Calculated properties

With LDA, we obtain for a two-dimensional crystal of monoclinic WMoSe₃Te (P2/m) (1 layer) (remark: doubtful) a conduction band minimum below the vacuum level of 3.64 eV. Calculations on the (010) face of orthorhombic SrCaH₄ (Pmc2₁) (6.9 Å film) with HSE06+D3(BJ) yield a conduction band minimum below the vacuum level of 1.01 eV. With HSEsol, we obtain for a two-dimensional crystal of tetradymite-type Sb₂SeTe₂ (R-3m) (2 layers) a conduction band minimum below the vacuum level of 4.44 eV. Calculations on the (100) face of orthorhombic GaAlN₂ (Pmn2₁) (9.4 Å film) with PBE yield a conduction band minimum below the vacuum level of 3.40 eV. Calculations on the (11-20) surface of MgZnO2 (R3m) (4.8 Å film) with r²SCAN yield a conduction band minimum below the vacuum level of 3.16 eV. Calculations on a two-dimensional crystal of orthorhombic WMoTe₄ (Pmma) (3 layers) with LDA yield a conduction band minimum below the vacuum level of 4.12 eV. Experiment gives MoS2 (P63/mmc) an electron affinity of 4 eV. Calculations on a sheet of 3R-MoS2 (R3m) (1 layer) with LDA yield a conduction band minimum below the vacuum level of 4.22 eV. Calculations on a sheet of AsP (C2) (3 layers) with PBE+rVV10L yield a conduction band minimum below the vacuum level of 4.30 eV. Calculations on a sheet of BiSbTe3 (P21/m) (2 layers) with r²SCAN+D3(BJ) yield a conduction band minimum below the vacuum level of 4.26 eV. Calculations on the (001) face of orthorhombic K₂SnTe₃ (Cmce) (13.3 Å film) with PBE yield a conduction band minimum below the vacuum level of 4.05 eV. With r²SCAN+rVV10, we obtain for the (010) face of monoclinic In₃AlP₄ (Cm) (4.1 Å film) a conduction band minimum below the vacuum level of 3.59 eV. Calculations on a sheet of CoC2N2S2 (C2/m) (1 layer) with r²SCAN+rVV10 yield a conduction band minimum below the vacuum level of 4.94 eV. With HSE06@PBE, we obtain for a two-dimensional crystal of monoclinic BiSb₃Se₆ (Cm) (2 layers) a conduction band minimum below the vacuum level of 4.80 eV. Calculations on the (111) face of cubic K₂S (Fm-3m) (4.2 Å film) with LDA yield a conduction band minimum below the vacuum level of 1.43 eV. Calculations on a neutral S vacancy in a sheet of GeS (32-atom cell) with SCAN (remark: doubtful) yield a conduction band minimum below the vacuum level of 3.84 eV. With LAK, we obtain for the (11-20) face of hexagonal Na₃Cl₂Br (P-6m2) (8.0 Å film) a conduction band minimum below the vacuum level of 2.11 eV. With PBEsol, we obtain for the (11-20) face of rhombohedral Cd₂AsCl (R3m) (8.8 Å film) a conduction band minimum below the vacuum level of 4.38 eV. Calculations on the (10-11) surface of K3P (P63/mmc) (8.9 Å film) with r²SCAN yield a conduction band minimum below the vacuum level of 1.87 eV. Calculations on the (11-20) face of CuPt-ordered GaAlAs₂ (R3m) (8.0 Å film) with MS2 yield a conduction band minimum below the vacuum level of 4.16 eV. Calculations on the (110) face of cubic NaAgO (F-43m) (5.9 Å film) with PBE yield a conduction band minimum below the vacuum level of 3.30 eV. With PBEsol+D3(BJ), we obtain for the (11-20) face of rhombohedral GaAlAsSb (R3m) (12.6 Å film) a conduction band minimum below the vacuum level of 4.20 eV. Calculations on a (11-20)-oriented film of CaAl₂Si₂ (about 8 Å thick, with Sr for the outermost Ca) with PBE yield a conduction band minimum below the vacuum level of 3.13 eV. With PBE, we obtain for the (11-20) face of rhombohedral AlInO₃ (R3c) (10.4 Å film) a conduction band minimum below the vacuum level of 4.86 eV. With PBEsol, we obtain for the (100) face of orthorhombic SnSi₃ (Pmn2₁) (4.0 Å film, hydrogen-capped) a conduction band minimum below the vacuum level of 3.09 eV.